First-principles data

formula, space group, system, method, remark, result
Mn2Zn3Sb4, P3m1, -, r2SCAN+rVV10, the magnetic order is undecided, net magnetization 0.9 Bohr magnetons per atom
MgSO3·5H2O, P1, -, r2SCAN+rVV10, -, bulk elastic modulus 36 GPa
FeRuO4, I41md, "couplings: orders-hse06, transition: Néel, kelvin: 300", "HSE06 fit to orders, Monte Carlo", "classical, and 604 K with the quantum factor", T_N from exchange constants fitted to HSE06 energies of spin configurations 395 K
MgTiNb2, P4/nmm, -, r2SCAN, -, formation energy from the elements 0.0 eV atom⁻¹
FeIr2B, P-6m2, -, r2SCAN, -, mean atomic volume 12 Å3/atom
Ta2VN5, C2/m, -, r2SCAN, the magnetic order is undecided, net magnetization 0.0 Bohr magnetons per atom
Sr4Bi2Te, I-42d, -, optB86b-vdW, -, formation energy from the elements -1.2 eV atom⁻¹
Ba2OsC2, P4122, -, r2SCAN, -, formation energy from the elements 0.0 eV atom⁻¹